DFT results

When the (110) surface of VMnCoSi in F-43m, #216 (7.9 Å film) is calculated with PET-OMat-S (machine-learned potential), the surface energy per unit area is 2.17 J/m2.

When the (100) surface of GdFe2B2 in I4/mmm, #139 (7.2 Å film) is calculated with HISS (remark: doubtful: it includes the strain energy of another functional's geometry), the surface energy per unit area is 1.50 J/m2.

When a neutral vacant arsenic site in Ga4NP2As in Pmm2, #25 (32-atom cell, from the pure elements) is calculated with PBEsol, the E_f is 2.06 eV.

We ran HSE06 on the (110) surface of Ti3Mo2Al in P4/mmm, #123 (9.1 Å film) and found that its computed band gap is 0.00 eV.

We ran r2SCAN on the (100) surface of Ti3GaN in P4/mbm, #127 (5.7 Å film) and found that its surface energy per unit area is 2.25 J/m2.

When a substitutional gold impurity at the phosphorus site (site 4 of 5) in beryllium diphosphide (BeP2) in C2/c, #15 (1 in 32) is calculated with LDA (remark: doubtful: it includes the strain energy of another functional's geometry), the ΔE_sub is 1.48 eV.

We ran PBEsol on the (100) surface of Zr2PtSi2Ge in Pmn21, #31 (8.1 Å film) and found that its density of states within about 0.2 eV of the Fermi energy is 0.562 states/eV per atom.

When Mg2VBr6 in C2/m is calculated with rev-vdW-DF2 (remark: doubtful: differences from other cells or methods may come from unequal k-meshes, smearings or other settings), the directional harmonic mean hole mass ⟨1/mh*⟩⁻¹ is 3.462 mₑ.

When the (010) surface of SrHOI in Pnma, #62 (6.3 Å film) is calculated with HSE06, the surface energy per unit area is 0.45 J/m2.

We ran PBEsol on the (010) surface of Pb2SeTe in C2/m, #12 (17.8 Å film) and found that its surface energy per unit area is 0.35 J/m2.

When FeZnSn2O6 in R3 is calculated with WC, the density of states within about 0.4 eV of the Fermi energy is 0.356 states/eV per atom, the spin polarization ratio near the Fermi energy is -95.16 % and the largest atomic spin magnetic moment is 3.667 Bohr magnetons.

We ran PET-OMAD-S (machine-learned potential) on Pt14BiSi20 in Pm, #6 (middle pair) (remark: doubtful: the cells may differ in a second way, such as a distortion that only some of them made, so their differences needn't come from the stated change) and found that its energy change ΔE on forming the pair from isolated defects is -0.126 eV.